Simulation summary

formula  system  functional  remark  result
m-hafnium dioxide  W–H complex (W_Hf–Hᵢ), net spin 2 μB at charge -1 and 1 μB at charge -2, in a metastable form at charge -1  DD-r2SCAN  such barriers missed their lab check, and real ones can be far lower  electron capture barrier Eb (classical, CCD, initial charge state q = -1) 0.01 eV; Marcus-theory energy barrier to electron capture, initial charge -1 0.03 eV
amorphous In-Ga-Zn oxide (In:Ga:Zn = 3:2:1)  O atom (neighbours Ga at 1.89 Å (which has 4 O), In at 2.22 Å (6 O), Zn at 2.25 Å (5 O), In at 2.46 Å (6 O), In at 2.54 Å (4 O); 3.01 Å from the defect) at an O vacancy (charge 0; the missing O was bonded to 1 In, 1 Ga and 1 Zn; nearest metals In at 1.8 Å, Ga at 2.5 Å, Zn at 2.6 Å, Zn at 2.7 Å and In at 3.3 Å), 1 eV broadening, energy scale calibrated to ZnO's measured peak  r2SCAN with half a core hole  not checked against measurements; a learned potential made the glass; it may ionize in a larger cell  O K-edge XAS peak cross-section (1st of 3 peaks) 0.90 Mb; cross section at the 2nd of 3 maxima in the O K-edge NEXAFS 1.03 Mb; O K-edge XAS peak height (absolute cross section, 3rd of 3 peaks) 0.73 Mb